Computed values

amorphous Ga-Zn-O with Ga:Zn = 1:5, O atom (neighbours Ga at 1.89 Å (which has 4 O), Zn at 1.92 Å (3 O), Zn at 2.06 Å (4 O), Zn at 2.29 Å (4 O); 2.72 Å from the defect) at an O vacancy (charge +2; the missing O was bonded to 1 Ga and 3 Zn; nearest metals Zn at 2.0 Å, Zn at 2.4 Å, Zn at 2.6 Å, Ga at 2.6 Å and Zn at 3.0 Å)
functional: r2SCAN with a full core hole
remark: such values missed their lab check; a learned potential made the glass
ΔE_onset (O K-edge XAS, relative to the same atom without the defect): -0.31 eV
defect-induced shift of the same atom's O K-edge absorption centroid: -0.16 eV

(010) surface of α-MoO₃ with 3.1 HCl per nm² adsorbed on the clean surface, in-plane supercell area: 1.29 nm2
functional: HSE06//r2SCAN+rVV10
remark: a rebuilt layer, which a real surface needn't reach; the slab may be too thin
surface-modification-induced change in vacuum level relative to the electrostatic potential at the slab center: -1.10 eV

SiC (silicon carbide) (space group F4̄3m), tensile axis ∥ [210], all other σij = 0
functional: r²SCAN
lateral strain ε_lat parallel to [001] at 30% axial extension: -11.4 %
lateral strain ε_lat parallel to [001] at 32.5% axial extension: -12.7 %
lateral strain ε_lat parallel to [001] at 35% axial extension: -13.8 %

vdW heterobilayer (top layer CdCl₂, bottom layer SnSe₂, 0° twist, AbC AbC stacking), stacking order: bottom → top, anions: uppercase, in-plane lattices: strained to match
functional: r2SCAN+rVV10
remark: not checked against measurements
vdW gap d_vdW (atomic plane to atomic plane): 3.129 Å
change in electrostatic potential from the bottom vacuum to the top vacuum: 73.6 mV
interlayer shear mode of rigid layers: 14.8 1/cm
layer-breathing mode (LBM) frequency for rigid layers: 28.4 1/cm
electron transfer between the layers (positive when the upper layer gains electrons): -2.03 ×10¹² cm⁻²

transition state of the gas-phase protolysis Ir(EtCp)(CO)2 + HCOOH → Ir(HCOO)(CO)2 + EtCpH, singlet path; EtCpH: 1-ethylcyclopentadiene
functional: ωB97X-D3(BJ)
interatomic distance R(H-C) of the incipient bond: 1.45 Å
Mayer's bond order for the nascent hydrogen-carbon bond: 0.42

adsorbate-free Ag(111) surface, ordered monolayer of the amine C8H19N (R-NH2 → RNH2*, R = octyl)
functional: BEEF-vdW on rev-vdW-DF2 geometries
remark: this kind of calculation missed its lab check; at one density or more, not every molecule is bonded to the surface
grafting density σ with minimum energy per molecule (σ = 3.97, 4.63 or 5.56): 3.97 molecules/nm²

Si₂H₆* dissociation to SiH₃SiH₂* + H* on the (112) face of Si-terminated tetragonal MoSi₂ carrying 4.0 PF₃ per nm², periodic surface cell of 1.24 square nanometres
functional: optB88-vdW//rev-vdW-DF2
remark: the same calculation in rev-vdW-DF2 missed its lab check on clean surfaces' barriers; the layer has a lower arrangement that the search missed; the surface itself rearranges; counts from the reactant's rearranged layer; the top may be too high, as its layer is in a higher form than the reactant's; the search may have missed a lower arrangement of the layer
transition-state energy relative to the gas-phase reactant: -0.08 eV

phosphorus on the silicon site near the interface of nitrided SiO₂ on 4H-SiC(112̄0), site 2.2 Å into 4H-SiC from slab interface 1
functional: HISS
remark: one site in one model; shallow levels aren't counted
energetically favoured defect charge q throughout the energy gap of 4H-SiC: 1 e